{"formula": "MgHgTe2", "sg": "R3m", "case": "(01-15) surface", "xc": "r²SCAN", "remark": "may be polar", "surface formation energy [J m-2]": 0.33}